Compound & Symmetry & Theory & Result \\
\hline
Sc4NiRh3 & P4/mmm & r²SCAN & calculated band gap E$_{g}$ 0.00 eV \\
Mn$_{6}$Nb$_{7}$ & No. 166 & r²SCAN & mean atomic volume 15.7 A^3/atom \\
O$_{6}$SbScV & No. 15 & r2SCAN+U & hole effective mass m$_{h}$* at 20° to the [10−1] axis 5.6 m0; m$_{h}$* (∥ b) 7.6 m0; hole effective mass m$_{h}$* at 12° to the [101] axis 13 m0 \\
GaMgYZn & No. 216 & r²SCAN & E$_{form}$ -0.41 eV per atom \\
Ba$_{2}$Pd$_{3}$Sb$_{4}$Zn & No. 115 & r2SCAN+rVV10 & density of states at the Fermi level 0.35 per eV per atom \\
Cu$_{5}$Pd$_{2}$Rh & No. 139 & r²SCAN & shear modulus 47.5 GPa; Young's modulus E 131 GPa; Poisson's ratio 0.38; D$_{calc}$ 10.3 g/cm^3; bulk modulus B 178 GPa; universal anisotropy index (5G_V/G$_{R}$ + K$_{V}$/K$_{R}$ − 6) 8.2 \\
AsFO$_{3}$Rb$_{2}$ & No. 62 & r2SCAN shifted to the HSE06 gap & refractive index n along [100] at λ = 589 nm 1.53; real part of the refractive index for E ∥ b at 589 nm 1.58; refractive index along the c axis at 589 nm 1.58 \\
CuGaY$_{2}$ & No. 11 & r²SCAN & nearest-neighbour bond length d(Cu–Ga) 2.66 angstrom; nearest-neighbour bond length d(Y–Cu) 2.94 angstrom \\